First-principles data

| Compound | Symmetry | System | Theory | Remark | Result |
|---|---|---|---|---|---|
| Si(110) terminated with one F per outermost Si atom | - | etch step F(g) → F (on its neighbour Si), with the surface's Si-Si parted (the first reaction of F• near the Si-Si chain bond of (*Si)(*SiF)2SiF), 1.25 nm² cell | r²SCAN+rVV10 | - | d(Si–F) of the new bond in the product 1.59 angstrom |
| α-Al₂O₃ | R3̄c | Y–Zr defect pair (Y_{Al}–Zr_{Al}), charge -1, spin 1, about C1 symmetry, nucleus: Y with 6 O at 2.10 to 2.30 Å, part of the defect, 2.7 Å from the atom with the most spin | HSE06 | hardly checked against measurements for such a metal; the orbital term is left out, and may be large; the isotropic part lacks core polarization | isotropic HFCC of ⁸⁹Y -10.2 MHz; A_dip(⁸⁹Y) (A∥ = A_iso + 2A_dip) -2.96 MHz |